Relaxed structures from a DFT study of an adlayer of atomic C on Rh(100)

They can include metastable forms and reference structures, such as a clean host or a free molecule. Learned potentials proposed many of the starting structures, and made any amorphous part.

A slab (C14Rh80), relaxed in rev-vdW-DF2 with the first 48 atoms held:
94
Lattice="10.7803 0 0 0 10.7803 0 0 0 22.5" pbc="T T F"
Rh 0 0 6
Rh 2.695 0 6
Rh 5.39 0 6
Rh 8.085 0 6
Rh 0 2.695 6
Rh 2.695 2.695 6
Rh 5.39 2.695 6
Rh 8.085 2.695 6
Rh 0 5.39 6
Rh 2.695 5.39 6
Rh 5.39 5.39 6
Rh 8.085 5.39 6
Rh 0 8.085 6
Rh 2.695 8.085 6
Rh 5.39 8.085 6
Rh 8.085 8.085 6
Rh 1.347 1.347 7.906
Rh 4.043 1.347 7.906
Rh 6.738 1.347 7.906
Rh 9.433 1.347 7.906
Rh 1.347 4.043 7.906
Rh 4.043 4.043 7.906
Rh 6.738 4.043 7.906
Rh 9.433 4.043 7.906
Rh 1.347 6.738 7.906
Rh 4.043 6.738 7.906
Rh 6.738 6.738 7.906
Rh 9.433 6.738 7.906
Rh 1.347 9.433 7.906
Rh 4.043 9.433 7.906
Rh 6.738 9.433 7.906
Rh 9.433 9.433 7.906
Rh 0 0 9.811
Rh 2.695 0 9.811
Rh 5.39 0 9.811
Rh 8.085 0 9.811
Rh 0 2.695 9.811
Rh 2.695 2.695 9.811
Rh 5.39 2.695 9.811
Rh 8.085 2.695 9.811
Rh 0 5.39 9.811
Rh 2.695 5.39 9.811
Rh 5.39 5.39 9.811
Rh 8.085 5.39 9.811
Rh 0 8.085 9.811
Rh 2.695 8.085 9.811
Rh 5.39 8.085 9.811
Rh 8.085 8.085 9.811
Rh 9.435 1.368 11.636
Rh 6.774 9.465 11.726
Rh 4.06 1.264 11.833
C 5.524 2.643 11.839
Rh 9.45 4.017 11.787
Rh 1.261 4.104 11.803
Rh 6.846 4.082 11.806
Rh 1.377 6.704 11.829
Rh 3.969 6.663 11.798
Rh 6.774 6.697 11.846
Rh 9.377 6.682 11.789
C 10.726 8.124 11.839
Rh 1.385 9.491 11.798
Rh 1.245 1.284 11.879
C 2.604 2.679 11.852
Rh 4.058 4.09 11.867
C 5.336 8.038 11.853
Rh 3.991 9.466 11.858
Rh 9.363 9.533 11.94
Rh 6.868 1.259 11.968
C 9.42 1.341 13.558
C 6.807 9.522 13.68
Rh 8.122 5.414 13.827
Rh 2.693 -0.001 13.888
Rh 2.685 2.711 13.943
Rh 5.404 2.703 13.946
Rh 0.02 5.368 13.865
Rh 2.716 5.419 13.889
Rh 5.426 5.387 13.927
Rh 2.674 8.098 13.916
Rh 10.764 8.063 13.919
Rh 5.384 8.089 14.003
Rh 8.094 2.723 14.118
Rh 10.777 2.692 14.089
Rh 10.779 10.768 14.125
Rh 5.405 0.011 14.223
Rh 8.088 8.114 14.2
Rh 8.112 0.045 14.417
C 4.04 4.088 14.516
C 1.356 6.714 14.502
C 1.452 1.338 14.614
C 9.452 4.17 14.582
C 6.761 6.618 14.582
C 3.916 9.421 14.595
C 6.649 1.499 14.796
C 9.579 9.33 14.791

A slab (C14Rh80), relaxed in rev-vdW-DF2 with the first 48 atoms held:
94
Lattice="10.7803 0 0 0 10.7803 0 0 0 22.5" pbc="T T F"
Rh 0 0 6
Rh 2.695 0 6
Rh 5.39 0 6
Rh 8.085 0 6
Rh 0 2.695 6
Rh 2.695 2.695 6
Rh 5.39 2.695 6
Rh 8.085 2.695 6
Rh 0 5.39 6
Rh 2.695 5.39 6
Rh 5.39 5.39 6
Rh 8.085 5.39 6
Rh 0 8.085 6
Rh 2.695 8.085 6
Rh 5.39 8.085 6
Rh 8.085 8.085 6
Rh 1.347 1.347 7.906
Rh 4.043 1.347 7.906
Rh 6.738 1.347 7.906
Rh 9.433 1.347 7.906
Rh 1.347 4.043 7.906
Rh 4.043 4.043 7.906
Rh 6.738 4.043 7.906
Rh 9.433 4.043 7.906
Rh 1.347 6.738 7.906
Rh 4.043 6.738 7.906
Rh 6.738 6.738 7.906
Rh 9.433 6.738 7.906
Rh 1.347 9.433 7.906
Rh 4.043 9.433 7.906
Rh 6.738 9.433 7.906
Rh 9.433 9.433 7.906
Rh 0 0 9.811
Rh 2.695 0 9.811
Rh 5.39 0 9.811
Rh 8.085 0 9.811
Rh 0 2.695 9.811
Rh 2.695 2.695 9.811
Rh 5.39 2.695 9.811
Rh 8.085 2.695 9.811
Rh 0 5.39 9.811
Rh 2.695 5.39 9.811
Rh 5.39 5.39 9.811
Rh 8.085 5.39 9.811
Rh 0 8.085 9.811
Rh 2.695 8.085 9.811
Rh 5.39 8.085 9.811
Rh 8.085 8.085 9.811
Rh 9.444 1.36 11.62
Rh 1.335 4.031 11.62
Rh 4.055 6.75 11.62
Rh 6.725 9.421 11.62
Rh 3.982 1.287 11.793
Rh 1.331 1.363 11.771
C 5.39 2.695 11.818
Rh 9.449 4.027 11.771
Rh 6.799 4.103 11.792
Rh 9.372 6.677 11.792
Rh 6.722 6.754 11.771
C 0 8.085 11.818
Rh 4.058 9.416 11.771
Rh 1.408 9.493 11.792
Rh 6.804 1.282 11.889
Rh 3.976 4.109 11.889
Rh 1.414 6.671 11.889
Rh 9.366 9.499 11.888
C 9.428 1.344 13.515
C 1.348 4.047 13.515
C 4.039 6.738 13.515
C 6.739 9.438 13.516
Rh 8.087 5.39 13.8
Rh 2.695 10.778 13.8
Rh 5.388 2.697 13.904
Rh 10.778 8.086 13.904
Rh 10.775 0.013 14.096
Rh 2.679 2.697 14.092
Rh 8.095 2.691 14.096
Rh 0.005 5.379 14.098
Rh 5.388 5.406 14.092
Rh 2.705 8.08 14.099
Rh 8.07 8.089 14.095
Rh 5.393 10.77 14.096
Rh 10.777 2.696 14.225
Rh 5.387 8.089 14.227
Rh 8.084 0 14.272
Rh 2.697 5.388 14.269
C 1.466 1.228 14.654
C 6.64 1.446 14.703
C 4.137 3.948 14.697
C 9.314 4.161 14.656
C 6.857 6.619 14.654
C 1.249 6.837 14.704
C 9.528 9.336 14.702
C 3.924 9.553 14.657

A slab (C14Rh80), relaxed in rev-vdW-DF2 with the first 48 atoms held:
94
Lattice="10.7803 0 0 0 10.7803 0 0 0 22.5" pbc="T T F"
Rh 0 0 6
Rh 2.695 0 6
Rh 5.39 0 6
Rh 8.085 0 6
Rh 0 2.695 6
Rh 2.695 2.695 6
Rh 5.39 2.695 6
Rh 8.085 2.695 6
Rh 0 5.39 6
Rh 2.695 5.39 6
Rh 5.39 5.39 6
Rh 8.085 5.39 6
Rh 0 8.085 6
Rh 2.695 8.085 6
Rh 5.39 8.085 6
Rh 8.085 8.085 6
Rh 1.347 1.347 7.906
Rh 4.043 1.347 7.906
Rh 6.738 1.347 7.906
Rh 9.433 1.347 7.906
Rh 1.347 4.043 7.906
Rh 4.043 4.043 7.906
Rh 6.738 4.043 7.906
Rh 9.433 4.043 7.906
Rh 1.347 6.738 7.906
Rh 4.043 6.738 7.906
Rh 6.738 6.738 7.906
Rh 9.433 6.738 7.906
Rh 1.347 9.433 7.906
Rh 4.043 9.433 7.906
Rh 6.738 9.433 7.906
Rh 9.433 9.433 7.906
Rh 0 0 9.811
Rh 2.695 0 9.811
Rh 5.39 0 9.811
Rh 8.085 0 9.811
Rh 0 2.695 9.811
Rh 2.695 2.695 9.811
Rh 5.39 2.695 9.811
Rh 8.085 2.695 9.811
Rh 0 5.39 9.811
Rh 2.695 5.39 9.811
Rh 5.39 5.39 9.811
Rh 8.085 5.39 9.811
Rh 0 8.085 9.811
Rh 2.695 8.085 9.811
Rh 5.39 8.085 9.811
Rh 8.085 8.085 9.811
Rh 9.448 1.361 11.634
Rh 1.388 9.477 11.742
Rh 4.027 1.268 11.837
C 2.576 2.665 11.841
Rh 9.445 4.004 11.79
Rh 1.253 4.101 11.808
Rh 6.839 4.091 11.798
Rh 3.982 6.697 11.791
Rh 6.771 6.697 11.826
Rh 9.375 6.652 11.794
C 10.722 8.055 11.828
Rh 6.792 9.48 11.785
Rh 6.839 1.286 11.869
C 5.483 2.684 11.864
Rh 4.04 4.109 11.864
Rh 1.388 6.703 11.85
C 5.363 8.1 11.872
Rh 3.976 9.486 11.902
Rh 9.391 9.499 11.869
Rh 1.239 1.27 11.961
C 9.522 1.349 13.554
C 1.44 9.541 13.693
Rh 8.122 5.386 13.838
Rh 5.418 2.701 13.932
Rh 0.025 5.369 13.877
Rh 5.427 5.398 13.926
Rh 2.726 5.473 13.877
Rh 5.411 8.082 13.93
Rh 8.102 8.077 13.899
Rh 5.42 10.77 13.923
Rh 2.69 2.769 13.953
Rh 0.024 8.099 14.013
Rh 8.129 10.778 14.014
Rh 8.13 2.705 14.055
Rh 0.027 2.7 14.18
Rh 2.724 8.148 14.219
Rh 2.741 0.089 14.254
Rh 0.021 0 14.402
C 4.063 4.112 14.504
C 6.783 6.713 14.502
C 6.687 1.339 14.565
C 9.431 4.169 14.607
C 1.35 6.632 14.585
C 9.322 9.314 14.693
C 4.209 9.454 14.683
C 1.489 1.52 14.833

A slab (C16Rh80), relaxed in rev-vdW-DF2 with the first 48 atoms held:
96
Lattice="10.7803 0 0 0 10.7803 0 0 0 22.5" pbc="T T F"
Rh 0 0 6
Rh 2.695 0 6
Rh 5.39 0 6
Rh 8.085 0 6
Rh 0 2.695 6
Rh 2.695 2.695 6
Rh 5.39 2.695 6
Rh 8.085 2.695 6
Rh 0 5.39 6
Rh 2.695 5.39 6
Rh 5.39 5.39 6
Rh 8.085 5.39 6
Rh 0 8.085 6
Rh 2.695 8.085 6
Rh 5.39 8.085 6
Rh 8.085 8.085 6
Rh 1.347 1.347 7.906
Rh 4.043 1.347 7.906
Rh 6.738 1.347 7.906
Rh 9.433 1.347 7.906
Rh 1.347 4.043 7.906
Rh 4.043 4.043 7.906
Rh 6.738 4.043 7.906
Rh 9.433 4.043 7.906
Rh 1.347 6.738 7.906
Rh 4.043 6.738 7.906
Rh 6.738 6.738 7.906
Rh 9.433 6.738 7.906
Rh 1.347 9.433 7.906
Rh 4.043 9.433 7.906
Rh 6.738 9.433 7.906
Rh 9.433 9.433 7.906
Rh 0 0 9.811
Rh 2.695 0 9.811
Rh 5.39 0 9.811
Rh 8.085 0 9.811
Rh 0 2.695 9.811
Rh 2.695 2.695 9.811
Rh 5.39 2.695 9.811
Rh 8.085 2.695 9.811
Rh 0 5.39 9.811
Rh 2.695 5.39 9.811
Rh 5.39 5.39 9.811
Rh 8.085 5.39 9.811
Rh 0 8.085 9.811
Rh 2.695 8.085 9.811
Rh 5.39 8.085 9.811
Rh 8.085 8.085 9.811
Rh 6.739 9.427 11.628
Rh 9.479 1.369 11.679
Rh 9.435 4.035 11.738
Rh 4.052 6.765 11.657
Rh 4.074 9.421 11.75
Rh 1.426 9.486 11.732
C 2.633 2.628 11.761
C 5.482 2.708 11.839
Rh 1.269 4.088 11.795
Rh 6.82 4.14 11.803
Rh 9.364 6.679 11.813
Rh 6.718 6.779 11.756
C 10.734 8.055 11.833
Rh 9.377 9.498 11.838
Rh 4.059 1.258 11.91
Rh 6.852 1.297 11.901
Rh 1.406 6.7 11.855
Rh 4.009 4.109 11.972
Rh 1.286 1.297 12.059
C 4.112 7.043 13.539
C 6.983 9.461 13.506
C 9.792 1.444 13.567
C 1.596 10.014 13.55
C 1.433 4.361 13.696
Rh 8.099 5.455 13.825
Rh 8.299 2.748 14.016
Rh 5.516 2.786 13.98
Rh 0.224 8.409 13.982
Rh 5.653 0.053 14.114
Rh 5.398 5.556 14.056
Rh 8.366 0.061 14.2
Rh 0.016 5.638 14.201
Rh 8.286 8.161 14.212
Rh 2.687 5.832 14.318
Rh 5.577 8.197 14.31
Rh 2.914 8.516 14.268
Rh 2.916 0.407 14.373
Rh 0.147 2.918 14.405
Rh 2.81 3.128 14.457
Rh 0.236 0.244 14.642
C 6.856 1.554 14.63
C 9.368 4.297 14.689
C 6.937 6.71 14.685
C 1.298 7.057 14.844
C 4.412 4.132 14.853
C 9.612 9.454 14.925
C 4.248 9.789 14.936
C 1.646 1.692 15.165

A slab (C16Rh80), relaxed in rev-vdW-DF2 with the first 48 atoms held:
96
Lattice="10.7803 0 0 0 10.7803 0 0 0 22.5" pbc="T T F"
Rh 0 0 6
Rh 2.695 0 6
Rh 5.39 0 6
Rh 8.085 0 6
Rh 0 2.695 6
Rh 2.695 2.695 6
Rh 5.39 2.695 6
Rh 8.085 2.695 6
Rh 0 5.39 6
Rh 2.695 5.39 6
Rh 5.39 5.39 6
Rh 8.085 5.39 6
Rh 0 8.085 6
Rh 2.695 8.085 6
Rh 5.39 8.085 6
Rh 8.085 8.085 6
Rh 1.347 1.347 7.906
Rh 4.043 1.347 7.906
Rh 6.738 1.347 7.906
Rh 9.433 1.347 7.906
Rh 1.347 4.043 7.906
Rh 4.043 4.043 7.906
Rh 6.738 4.043 7.906
Rh 9.433 4.043 7.906
Rh 1.347 6.738 7.906
Rh 4.043 6.738 7.906
Rh 6.738 6.738 7.906
Rh 9.433 6.738 7.906
Rh 1.347 9.433 7.906
Rh 4.043 9.433 7.906
Rh 6.738 9.433 7.906
Rh 9.433 9.433 7.906
Rh 0 0 9.811
Rh 2.695 0 9.811
Rh 5.39 0 9.811
Rh 8.085 0 9.811
Rh 0 2.695 9.811
Rh 2.695 2.695 9.811
Rh 5.39 2.695 9.811
Rh 8.085 2.695 9.811
Rh 0 5.39 9.811
Rh 2.695 5.39 9.811
Rh 5.39 5.39 9.811
Rh 8.085 5.39 9.811
Rh 0 8.085 9.811
Rh 2.695 8.085 9.811
Rh 5.39 8.085 9.811
Rh 8.085 8.085 9.811
Rh 9.485 1.39 11.709
Rh 9.444 4.025 11.731
Rh 1.396 9.473 11.696
Rh 6.785 9.475 11.706
C 2.646 2.616 11.789
C 5.532 2.66 11.846
Rh 1.266 4.079 11.776
Rh 6.849 4.102 11.809
Rh 3.954 6.675 11.819
Rh 6.766 6.715 11.82
Rh 9.371 6.656 11.826
C 5.307 8.057 11.836
C 10.69 8.057 11.824
Rh 1.284 1.272 11.924
Rh 4.082 1.262 11.907
Rh 6.891 1.283 11.937
Rh 4.039 4.082 11.918
Rh 1.36 6.695 11.863
Rh 3.987 9.482 11.938
Rh 9.389 9.526 11.895
C 9.719 1.455 13.614
C 7.077 9.573 13.605
C 1.731 9.666 13.562
C 1.216 4.153 13.707
Rh 8.15 5.413 13.86
Rh 5.442 5.481 13.917
Rh 5.458 2.739 13.968
Rh 2.699 5.514 14.02
Rh 5.571 8.183 14.004
Rh 0.206 8.253 13.977
Rh 8.219 2.723 14.097
Rh 2.696 2.821 14.171
Rh 8.271 8.129 14.221
Rh 2.993 0.133 14.34
Rh 5.715 0.059 14.289
Rh 0.016 5.543 14.32
Rh 2.87 8.224 14.289
Rh 8.422 0.047 14.367
Rh 0.311 0.152 14.378
C 4.187 4.157 14.536
Rh 0.055 2.816 14.62
C 6.835 6.68 14.571
C 6.792 1.607 14.814
C 9.307 4.246 14.825
C 1.472 6.876 14.763
C 9.677 9.382 14.885
C 4.321 9.499 14.871
C 1.674 1.443 15.073

A slab (C16Rh80), relaxed in rev-vdW-DF2 with the first 48 atoms held:
96
Lattice="10.7803 0 0 0 10.7803 0 0 0 22.5" pbc="T T F"
Rh 0 0 6
Rh 2.695 0 6
Rh 5.39 0 6
Rh 8.085 0 6
Rh 0 2.695 6
Rh 2.695 2.695 6
Rh 5.39 2.695 6
Rh 8.085 2.695 6
Rh 0 5.39 6
Rh 2.695 5.39 6
Rh 5.39 5.39 6
Rh 8.085 5.39 6
Rh 0 8.085 6
Rh 2.695 8.085 6
Rh 5.39 8.085 6
Rh 8.085 8.085 6
Rh 1.347 1.347 7.906
Rh 4.043 1.347 7.906
Rh 6.738 1.347 7.906
Rh 9.433 1.347 7.906
Rh 1.347 4.043 7.906
Rh 4.043 4.043 7.906
Rh 6.738 4.043 7.906
Rh 9.433 4.043 7.906
Rh 1.347 6.738 7.906
Rh 4.043 6.738 7.906
Rh 6.738 6.738 7.906
Rh 9.433 6.738 7.906
Rh 1.347 9.433 7.906
Rh 4.043 9.433 7.906
Rh 6.738 9.433 7.906
Rh 9.433 9.433 7.906
Rh 0 0 9.811
Rh 2.695 0 9.811
Rh 5.39 0 9.811
Rh 8.085 0 9.811
Rh 0 2.695 9.811
Rh 2.695 2.695 9.811
Rh 5.39 2.695 9.811
Rh 8.085 2.695 9.811
Rh 0 5.39 9.811
Rh 2.695 5.39 9.811
Rh 5.39 5.39 9.811
Rh 8.085 5.39 9.811
Rh 0 8.085 9.811
Rh 2.695 8.085 9.811
Rh 5.39 8.085 9.811
Rh 8.085 8.085 9.811
Rh 4.038 1.366 11.746
Rh 4.038 4.024 11.746
Rh 4.047 6.756 11.746
Rh 4.047 9.415 11.746
Rh 6.662 1.275 11.83
Rh 9.448 1.312 11.829
Rh 1.337 1.361 11.758
C 8.002 2.695 11.805
Rh 1.337 4.029 11.758
Rh 6.663 4.115 11.83
Rh 9.448 4.078 11.829
Rh 1.423 6.665 11.83
Rh 9.418 6.702 11.829
Rh 6.748 6.751 11.758
C 0.083 8.085 11.805
Rh 6.748 9.419 11.758
Rh 1.423 9.505 11.83
Rh 9.418 9.468 11.829
C 4.042 0 13.275
C 1.324 2.695 13.326
C 4.043 5.39 13.275
C 6.761 8.085 13.326
C 9.433 0 13.41
C 9.433 5.39 13.41
Rh 5.334 1.317 14.22
Rh 2.674 1.353 14.209
Rh 2.675 4.036 14.209
Rh 5.335 4.073 14.22
Rh 2.751 6.707 14.22
Rh 5.411 6.744 14.209
Rh 5.411 9.426 14.209
Rh 2.75 9.463 14.22
Rh 8.11 1.313 14.282
Rh 0.008 1.366 14.286
Rh 0.008 4.025 14.286
Rh 8.11 4.077 14.282
Rh 10.755 6.704 14.282
Rh 8.077 6.755 14.286
Rh 8.077 9.415 14.286
Rh 10.755 9.467 14.282
C 6.712 0.07 14.902
C 4.092 2.695 14.892
C 6.712 5.32 14.902
C 1.373 5.46 14.902
C 3.993 8.085 14.892
C 1.373 10.71 14.902
C 9.375 2.695 14.971
C 9.491 8.085 14.971

A slab (C18Rh80), relaxed in rev-vdW-DF2 with the first 48 atoms held:
98
Lattice="10.7803 0 0 0 10.7803 0 0 0 22.5" pbc="T T F"
Rh 0 0 6
Rh 2.695 0 6
Rh 5.39 0 6
Rh 8.085 0 6
Rh 0 2.695 6
Rh 2.695 2.695 6
Rh 5.39 2.695 6
Rh 8.085 2.695 6
Rh 0 5.39 6
Rh 2.695 5.39 6
Rh 5.39 5.39 6
Rh 8.085 5.39 6
Rh 0 8.085 6
Rh 2.695 8.085 6
Rh 5.39 8.085 6
Rh 8.085 8.085 6
Rh 1.347 1.347 7.906
Rh 4.043 1.347 7.906
Rh 6.738 1.347 7.906
Rh 9.433 1.347 7.906
Rh 1.347 4.043 7.906
Rh 4.043 4.043 7.906
Rh 6.738 4.043 7.906
Rh 9.433 4.043 7.906
Rh 1.347 6.738 7.906
Rh 4.043 6.738 7.906
Rh 6.738 6.738 7.906
Rh 9.433 6.738 7.906
Rh 1.347 9.433 7.906
Rh 4.043 9.433 7.906
Rh 6.738 9.433 7.906
Rh 9.433 9.433 7.906
Rh 0 0 9.811
Rh 2.695 0 9.811
Rh 5.39 0 9.811
Rh 8.085 0 9.811
Rh 0 2.695 9.811
Rh 2.695 2.695 9.811
Rh 5.39 2.695 9.811
Rh 8.085 2.695 9.811
Rh 0 5.39 9.811
Rh 2.695 5.39 9.811
Rh 5.39 5.39 9.811
Rh 8.085 5.39 9.811
Rh 0 8.085 9.811
Rh 2.695 8.085 9.811
Rh 5.39 8.085 9.811
Rh 8.085 8.085 9.811
C 2.783 2.63 11.72
Rh 9.491 4.01 11.663
Rh 1.36 9.457 11.745
Rh 9.557 1.386 11.782
C 5.563 2.648 11.759
Rh 3.988 6.688 11.821
Rh 6.724 6.718 11.756
C 10.696 8.086 11.779
Rh 6.769 9.482 11.808
Rh 9.364 9.511 11.835
Rh 3.983 9.595 11.833
Rh 6.917 1.295 11.872
Rh 1.34 4.002 11.882
Rh 4.125 4.089 11.905
Rh 6.884 4.092 11.883
Rh 9.316 6.632 11.868
Rh 1.376 6.674 11.916
C 5.298 8.104 11.902
Rh 1.454 1.261 12.159
Rh 4.182 1.366 12.474
C 2.441 10.323 13.15
C 10.472 1.277 13.468
C 7.282 9.677 13.646
C 1.652 3.781 13.812
C 6.992 4.124 13.8
C 9.179 6.618 13.792
Rh 2.855 5.381 14.027
C 1.554 6.812 14.009
Rh 10.724 7.966 13.966
Rh 2.812 8.296 13.952
Rh 8.526 2.827 14.124
Rh 0.009 5.206 14.086
Rh 5.577 8.346 14.098
Rh 5.615 5.532 14.159
Rh 8.83 0.078 14.304
C 4.649 1.546 14.417
Rh 0.729 10.622 14.353
Rh 6.207 0.321 14.553
Rh 8.183 8.18 14.647
Rh 0.383 2.636 14.703
Rh 3.275 2.909 14.717
Rh 3.483 10.754 14.777
Rh 8.206 5.378 14.907
C 6.667 6.935 14.964
C 10.092 9.504 14.988
C 7.539 1.507 15.143
Rh 5.985 2.979 15.092
C 4.29 4.452 15.127
C 9.752 3.969 15.172
C 4.129 9.002 15.172

A slab (C18Rh80), relaxed in rev-vdW-DF2 with the first 48 atoms held:
98
Lattice="10.7803 0 0 0 10.7803 0 0 0 22.5" pbc="T T F"
Rh 0 0 6
Rh 2.695 0 6
Rh 5.39 0 6
Rh 8.085 0 6
Rh 0 2.695 6
Rh 2.695 2.695 6
Rh 5.39 2.695 6
Rh 8.085 2.695 6
Rh 0 5.39 6
Rh 2.695 5.39 6
Rh 5.39 5.39 6
Rh 8.085 5.39 6
Rh 0 8.085 6
Rh 2.695 8.085 6
Rh 5.39 8.085 6
Rh 8.085 8.085 6
Rh 1.347 1.347 7.906
Rh 4.043 1.347 7.906
Rh 6.738 1.347 7.906
Rh 9.433 1.347 7.906
Rh 1.347 4.043 7.906
Rh 4.043 4.043 7.906
Rh 6.738 4.043 7.906
Rh 9.433 4.043 7.906
Rh 1.347 6.738 7.906
Rh 4.043 6.738 7.906
Rh 6.738 6.738 7.906
Rh 9.433 6.738 7.906
Rh 1.347 9.433 7.906
Rh 4.043 9.433 7.906
Rh 6.738 9.433 7.906
Rh 9.433 9.433 7.906
Rh 0 0 9.811
Rh 2.695 0 9.811
Rh 5.39 0 9.811
Rh 8.085 0 9.811
Rh 0 2.695 9.811
Rh 2.695 2.695 9.811
Rh 5.39 2.695 9.811
Rh 8.085 2.695 9.811
Rh 0 5.39 9.811
Rh 2.695 5.39 9.811
Rh 5.39 5.39 9.811
Rh 8.085 5.39 9.811
Rh 0 8.085 9.811
Rh 2.695 8.085 9.811
Rh 5.39 8.085 9.811
Rh 8.085 8.085 9.811
C 2.706 2.656 11.692
C 8.075 2.656 11.692
C 10.777 8.103 11.693
Rh 4.035 6.751 11.791
Rh 6.735 6.751 11.791
Rh 4.029 9.429 11.804
Rh 6.746 9.429 11.803
Rh 1.294 1.316 11.857
Rh 4.087 1.292 11.902
Rh 6.693 1.293 11.904
Rh 9.486 1.316 11.855
Rh 1.325 4.08 11.95
Rh 4.061 4.094 11.913
Rh 6.718 4.093 11.91
Rh 1.37 6.679 11.902
Rh 9.399 6.68 11.897
Rh 1.385 9.474 11.889
Rh 9.39 9.475 11.89
Rh 9.454 4.081 11.95
C 5.388 6.774 13.323
C 2.711 9.471 13.421
C 8.065 9.471 13.422
C 10.779 1.304 13.496
C 5.389 1.378 13.492
C 2.665 4.155 13.558
C 8.116 4.156 13.558
C 0.002 6.733 13.601
Rh 1.409 0.078 14.296
Rh 9.362 0.083 14.295
Rh 1.425 8.048 14.307
Rh 4.074 8.13 14.304
Rh 6.711 8.124 14.304
Rh 9.361 8.051 14.304
Rh 4.056 0.027 14.388
Rh 6.715 0.02 14.388
Rh 1.339 2.734 14.446
Rh 4.056 2.744 14.415
Rh 6.739 2.736 14.415
Rh 9.454 2.738 14.445
Rh 6.731 5.447 14.363
Rh 4.038 5.456 14.364
Rh 1.334 5.398 14.509
Rh 9.438 5.403 14.508
C 2.655 1.315 15.098
C 8.121 1.321 15.098
C 5.391 4.103 15.088
C 2.701 6.859 15.105
C 8.083 6.861 15.101
C 5.389 9.436 15.076
C 0.001 4.035 15.219

A slab (C18Rh80), relaxed in rev-vdW-DF2 with the first 48 atoms held:
98
Lattice="10.7803 0 0 0 10.7803 0 0 0 22.5" pbc="T T F"
Rh 0 0 6
Rh 2.695 0 6
Rh 5.39 0 6
Rh 8.085 0 6
Rh 0 2.695 6
Rh 2.695 2.695 6
Rh 5.39 2.695 6
Rh 8.085 2.695 6
Rh 0 5.39 6
Rh 2.695 5.39 6
Rh 5.39 5.39 6
Rh 8.085 5.39 6
Rh 0 8.085 6
Rh 2.695 8.085 6
Rh 5.39 8.085 6
Rh 8.085 8.085 6
Rh 1.347 1.347 7.906
Rh 4.043 1.347 7.906
Rh 6.738 1.347 7.906
Rh 9.433 1.347 7.906
Rh 1.347 4.043 7.906
Rh 4.043 4.043 7.906
Rh 6.738 4.043 7.906
Rh 9.433 4.043 7.906
Rh 1.347 6.738 7.906
Rh 4.043 6.738 7.906
Rh 6.738 6.738 7.906
Rh 9.433 6.738 7.906
Rh 1.347 9.433 7.906
Rh 4.043 9.433 7.906
Rh 6.738 9.433 7.906
Rh 9.433 9.433 7.906
Rh 0 0 9.811
Rh 2.695 0 9.811
Rh 5.39 0 9.811
Rh 8.085 0 9.811
Rh 0 2.695 9.811
Rh 2.695 2.695 9.811
Rh 5.39 2.695 9.811
Rh 8.085 2.695 9.811
Rh 0 5.39 9.811
Rh 2.695 5.39 9.811
Rh 5.39 5.39 9.811
Rh 8.085 5.39 9.811
Rh 0 8.085 9.811
Rh 2.695 8.085 9.811
Rh 5.39 8.085 9.811
Rh 8.085 8.085 9.811
Rh 9.43 1.379 11.654
C 2.558 2.646 11.731
Rh 9.426 4.034 11.721
C 10.772 8.146 11.733
Rh 6.789 9.465 11.743
C 5.515 2.672 11.781
Rh 1.391 6.723 11.849
Rh 6.792 6.69 11.827
C 5.335 8.008 11.821
Rh 4.012 9.447 11.82
Rh 1.221 1.284 11.912
Rh 4.021 4.033 11.904
Rh 1.249 4.098 11.905
Rh 6.834 4.089 11.854
Rh 3.971 6.627 11.856
Rh 9.434 6.706 11.867
Rh 1.409 9.496 11.86
Rh 9.405 9.532 11.917
Rh 4.008 1.253 11.989
Rh 6.826 1.272 11.992
C 9.516 1.344 13.539
C 6.911 9.65 13.641
C 1.37 3.95 13.819
C 9.689 6.885 13.788
C 1.367 9.438 13.767
C 3.895 1.298 13.93
Rh 5.43 5.373 13.942
Rh 8.2 2.801 14.069
Rh 8.189 5.567 14.082
Rh 5.599 8.133 14.053
Rh 5.373 2.644 14.197
Rh 2.708 5.351 14.186
Rh 2.803 8.126 14.164
Rh 8.321 8.293 14.385
Rh 10.766 10.745 14.441
Rh 8.105 0.171 14.519
Rh 0.068 2.629 14.487
Rh 5.375 10.743 14.507
Rh 0.035 5.361 14.554
C 6.675 6.624 14.672
Rh 2.647 10.776 14.714
C 4.238 4.203 14.841
Rh 0.183 8.076 14.831
C 6.82 1.641 14.928
Rh 2.737 2.711 14.854
C 9.298 4.127 14.903
C 4.184 9.232 14.948
C 1.681 6.73 15.019
C 1.281 1.321 15.31
C 9.464 9.519 15.297
